Experimentally, unstrained Mn3Ge (D0_22, I4/mmm) has a saturation moment per atom of 0.23 μB (298 K, composition Mn3.4Ge). r2SCAN+SOC predicts that Cu3Au-type Mn3Ge (-2.4% [001] uniaxial strain) has a net spin moment of 2.34 μB per atom. DFT-r2SCAN gives CrHfAs2 (P-3m1, trigonal) (-1% (0001) biaxial strain) a net spin moment of 0.00 μB per atom. DFT-PBEsol predicts that Ti3Mg5 (Pmmm, orthorhombic) has a net spin moment of 0.24 μB per atom. DFT-HSE06 predicts that MnPd8 (I4/mmm, tetragonal) has a net spin moment of 0.82 μB per atom. rVV10+SOC predicts that L12 CrPd3 (remark: not the ground state) has a net spin moment of 0.68 μB per atom. LAK gives NiPt2Zn (P4/mmm, tetragonal) a net spin moment of 0.32 μB per atom. DFT-r2SCAN predicts that AcCuSeO6 (P312, trigonal) (cell parameters taken from AcCuTeO6) (remark: doubtful: two programs disagree under PBEsol) has a net spin moment of 0.22 μB per atom. HSE06+SOC gives NaGdSe2 (R-3m, rhombohedral) (-2.4% (0001) biaxial strain) a net spin moment of 1.74 μB per atom. DFT-PBEsol gives NiAg2In (I4/mmm, tetragonal) (cell parameters taken from AuAg2In) a net spin moment of 0.00 μB per atom. DFT-r2SCAN gives VMoF6 (R-3, rhombohedral) (+2.25% [11-20] uniaxial strain) a net spin moment of 0.62 μB per atom. AM05 predicts that B2 RhMn (cell parameters taken from RhGa) has a net spin moment of 2.02 μB per atom. DFT (LDA) predicts that Mn2OSe (P3m1) (at 1 GPa) has a net spin moment of 0.68 μB per atom. In experiments on unstrained Fe3Si (DO3, Fm-3m), the saturation moment per atom is 1.2 μB (extrapolated to 0 K). DFT-PBEsol predicts that Fe3Si (Fm-3m) (-2.4% uniaxial strain along [110]) has a net spin moment of 1.16 μB per atom. DFT-HSE06 gives NaLa2RuO6 (C2/m, monoclinic) (remark: not the ground state) a net spin moment of 0.30 μB per atom. r2SCAN+SOC predicts that InTiAl2Sb4 (I-4) has a net spin moment of 0.13 μB per atom. optB86b-vdW predicts that TaIrCoNi (I-4m2, tetragonal) (cell parameters taken from TaIrPtNi) has a net spin moment of 0.25 μB per atom. LDA (VWN) gives Ra2ErMoO6 (Fm-3m, cubic) a net spin moment of 0.22 μB per atom. PBEsol+SOC predicts that Ba2TiMnO6 (Fm-3m, cubic) (remark: not the ground state) has a net spin moment of 0.30 μB per atom. PBEsol+U gives Mn2VO4 (C2/m, monoclinic) (remark: not the ground state) a net spin moment of 1.57 μB per atom. DFT-r2SCAN gives Ni7Cu (Fm-3m) a net spin moment of 0.58 μB per atom. DFT-PBEsol gives antiperovskite Gd3AlC ((001) in-plane biaxial strain of -3.6%, no out-of-plane cell relaxation) a net spin moment of 4.23 μB per atom. DFT (LDA) gives MgFeGa (I4mm, tetragonal) (remark: not the ground state) a net spin moment of 0.17 μB per atom. r2SCAN+rVV10 predicts that ZrFe4Au (F-43m, cubic) has a net spin moment of 1.53 μB per atom. DFT-PBEsol predicts that TiAg (Pm-3m, cubic) has a net spin moment of 0.48 μB per atom. PBEsol+SOC predicts that ErFe2Si2 (I4/mmm) (+2% biaxial strain in the (001) plane) has a net spin moment of 0.57 μB per atom. WC gives MnFe2Ga (Fm-3m) (remark: not the ground state) a net spin moment of 0.52 μB per atom. mTASK gives Fe2CoPtNi2 (P4mm, tetragonal) (-2.4% (110) biaxial strain) a net spin moment of 1.70 μB per atom. rVV10 predicts that VTe2 (P-6m2, hexagonal) (+2% (0001) biaxial strain) has a net spin moment of 0.32 μB per atom. DFT-HSE06 gives CsCoS2 (Immm, orthorhombic) (under uniaxial strain of -3.6% in the [001] direction, other dimensions fixed) a net spin moment of 1.00 μB per atom. DFT-r2SCAN gives RuCo2Ni2 (R-3m, rhombohedral) (-0.8% (0001) biaxial strain) a net spin moment of 1.03 μB per atom. r2SCAN+rVV10 predicts that TaAgNiCu (I-4m2, tetragonal) (cell parameters taken from TaRhNiCu) has a net spin moment of 0.15 μB per atom. r2SCAN+rVV10 predicts that Ru4S3OCl4 (P3m1, trigonal) has a net spin moment of 0.20 μB per atom.